Formula & Symmetry & Case & Functional & Remark & Result \\
\hline
Nb3Rh & Pm-3n & - & HSE & - & density of states within about 0.4 eV of the Fermi level 0.560 states/eV per atom \\
PbSSe & P4/mbm & (1+1) SL & revTPSS & - & density of states within about 0.4 eV of the Fermi level 0.062 states/eV per atom \\
Nb2Fe & I4/mcm & - & MS-PBEl & - & density of states within about 0.4 eV of the Fermi level 1.094 states/eV per atom \\
Nb-V-Cr compound Nb$_{5}$V$_{5}$Cr$_{2}$ & Pmmm & (1+1) SL & GGA-PBEsol & - & density of states within about 0.4 eV of the Fermi level 1.320 states/eV per atom \\
Sr-Mg-Sn compound SrMg$_{2}$Sn$_{2}$ & I4/mmm & - & r²SCAN & - & density of states within about 0.4 eV of the Fermi level 0.311 states/eV per atom \\
CaLaSeTe & P4/mmm & (1+1) SL & vdW-DF-cx & - & density of states within about 0.4 eV of the Fermi level 0.375 states/eV per atom \\
VWB$_{2}$ (vanadium tungsten boride) & Imm2 & - & rev-vdW-DF2 & - & density of states within about 0.4 eV of the Fermi level 0.512 states/eV per atom \\
LaAgIn3 & I4mm & - & vdW-DF3-opt1 & - & density of states within about 0.4 eV of the Fermi level 0.336 states/eV per atom \\
Co2PtNi3 & P3m1 & - & r²SCAN & - & density of states within about 0.4 eV of the Fermi level 1.065 states/eV per atom; spin polarisation near the Fermi level -73.70 %; largest spin moment on one atom 2.083 μB \\
Ca-Pt-Zn compound Ca$_{2}$Pt$_{2}$Zn & Immm & - & TM & - & density of states within about 0.4 eV of the Fermi level 0.390 states/eV per atom \\
NbWC$_{2}$ (niobium tungsten carbide) & Pmc2$_{1}$ & (4+4) SL & r²SCAN & - & density of states within about 0.4 eV of the Fermi level 0.481 states/eV per atom \\
Fe-Pd-Ni compound Fe$_{3}$Pd$_{4}$Ni & I4/mmm & - & mBEEF & - & density of states within about 0.4 eV of the Fermi level 0.624 states/eV per atom; spin polarisation near the Fermi level -57.35 %; largest spin moment on one atom 3.393 μB \\
W-Ir-Pt-Ag compound W$_{4}$Ir$_{2}$PtAg & Pmm2 & - & GGA-PBEsol & - & density of states within about 0.4 eV of the Fermi level 0.536 states/eV per atom \\
Ti2HfTaC2N2 & C2/m & 2 + 2 superlattice & r²SCAN & - & density of states within about 0.4 eV of the Fermi level 0.332 states/eV per atom \\
ordered Ta$_{0.5}$Nb$_{1.5}$CoNi & Cm & (2+2) SL & GGA-PBEsol & - & density of states within about 0.4 eV of the Fermi level 0.874 states/eV per atom \\
CaNiSnGe$_{2}$ (calcium nickel tin germanide) & I4mm & - & r²SCAN & - & density of states within about 0.4 eV of the Fermi level 0.333 states/eV per atom \\
CoFeGa$_{2}$Ir$_{2}$Mn$_{2}$ & P$\bar{4}$m2 & - & r²SCAN+rVV10 & doubtful: the cell's symmetry or starting geometry may have kept it from a lower structure & density of states within about 0.4 eV of the Fermi level 0.567 states/eV per atom; spin polarisation near the Fermi level -6.55 % \\
IrRhSi$_{2}$ (iridium rhodium silicide) & Pmn2$_{1}$ & (2+2) SL & GGA-PBEsol & - & density of states within about 0.4 eV of the Fermi level 0.321 states/eV per atom \\
C49 zirconium disilicide & - & - & TASK & - & density of states within about 0.4 eV of the Fermi level 0.223 states/eV per atom \\
BaHgGe (barium mercury germanide) & P6$_{3}$/mmc & - & r²SCAN & - & density of states within about 0.4 eV of the Fermi level 0.223 states/eV per atom \\
Hf2CoNi & Amm2 & - & LAK & - & density of states within about 0.4 eV of the Fermi level 0.702 states/eV per atom \\
ordered Ta$_{0.5}$Nb$_{0.5}$S$_{2}$ & R3m & (1+1) SL & DFT-LDA & - & density of states within about 0.4 eV of the Fermi level 0.534 states/eV per atom; shear modulus (Hill average) 42.39 GPa; Young's modulus (Hill average) 102.6 GPa; elastic constant C11 202.4 GPa; elastic constant C12 50.53 GPa; elastic constant C13 11.33 GPa \\
silver indium selenide (AgInSe$_{2}$) & R3m & - & AM05 & - & density of states within about 0.4 eV of the Fermi level 0.188 states/eV per atom \\
hcp ruthenium & - & - & optB88-vdW & - & density of states within about 0.4 eV of the Fermi level 0.868 states/eV per atom \\
LiCoIrSi (lithium cobalt iridium silicide) & P3m1 & (3+3) SL & r²SCAN & - & density of states within about 0.4 eV of the Fermi level 0.404 states/eV per atom; shear modulus (Hill average) 129.8 GPa; Young's modulus (Hill average) 324.9 GPa; Poisson's ratio (Hill average) 0.251; longitudinal speed of sound in a polycrystal 6.034 km/s; transverse speed of sound in a polycrystal 3.478 km/s \\
MoWFe6 & C2/m & 2 + 2 superlattice & GGA-PBEsol & - & density of states within about 0.4 eV of the Fermi level 0.979 states/eV per atom; spin polarisation near the Fermi level -10.39 %; largest spin moment on one atom 2.346 μB \\
Cr-Fe-Ir compound CrFeIr$_{6}$ & P4/mmm & (1+1) SL & SCAN & - & density of states within about 0.4 eV of the Fermi level 0.682 states/eV per atom; spin polarisation near the Fermi level 37.17 %; largest spin moment on one atom 3.212 μB \\
Hf-Cu-Pd compound Hf$_{2}$CuPd & P2$_{1}$/m & (4+4) SL & r²SCAN & - & density of states within about 0.4 eV of the Fermi level 0.577 states/eV per atom \\
rhenium ditelluride (ReTe$_{2}$) & P6$_{3}$/mmc & - & r²SCAN & - & density of states within about 0.4 eV of the Fermi level 0.668 states/eV per atom \\
3R-niobium disulfide & - & - & BEEF-vdW & - & density of states within about 0.4 eV of the Fermi level 0.709 states/eV per atom \\
ordered Ta$_{0.5}$Nb$_{0.5}$B$_{2}$ & P6/mmm & (1+1) SL & BEEF-vdW & - & density of states within about 0.4 eV of the Fermi level 0.340 states/eV per atom; shear modulus (Hill average) 204.7 GPa; Young's modulus (Hill average) 499.4 GPa; elastic constant C11 598.1 GPa; elastic constant C13 193.2 GPa; elastic constant C33 444.9 GPa \\
ordered In$_{2}$Te$_{0.5}$S$_{0.5}$ & Amm2 & - & optB88-vdW & - & density of states within about 0.4 eV of the Fermi level 0.342 states/eV per atom \\